Calculated properties

Within r2SCAN, orthorhombic Al2FeOs2Ti in No. 65 is found to have a bulk modulus B0 of 204 GPa.